First-principles data

| formula | symmetry | system | functional | remark | substitution energy [eV] |
|---|---|---|---|---|---|
| hexagonal hafnium silicide (Hf₅Si₃) | P6₃/mcm, #193 | Ge_Si, sublattice concentration 1/18 | PET-OMat-S (machine-learned potential) | - | 0.16 |
| orthorhombic palladium tin germanide (Pd₇SnGe₂) | Fmmm, #69 | Pt_Pd (11-fold site), sublattice concentration 1/21 | SOGGA | - | 0.13 |
| tetragonal silver indium telluride (AgIn₅Te₈) | P-42m, #111 | I_Te (next to 1 Ag and 2 In), sublattice concentration 1/16 | HSE | - | 0.58 |
| orthorhombic InGaAsSb | Pmn2₁, #31 | Pb_Ga, sublattice concentration 1/8 | r2SCAN+rVV10+SOC | - | 1.32 |
| trigonal W₃MoS₅Te₃ | P3m1, #156 | Nb_W (site 1 of 3), sublattice concentration 1/9 | r2SCAN+rVV10 | - | -1.16 |
| triclinic Cd₃STe₂ | P1, #1 | As_Te (site 1 of 4), sublattice concentration 1/8 | r2SCAN+SOC | doubtful: it includes the strain energy of another functional's geometry | 1.39 |
| orthorhombic silver tin antimonide (AgSn₅Sb₄) | Fmmm, #69 | In_Sn (next to 1 Ag and 5 Sb), sublattice concentration 1/15 | r²SCAN | - | -0.21 |
| Zr6NO | R-3 | Se substituting for N, 1 in 4 | HSE | - | 2.26 |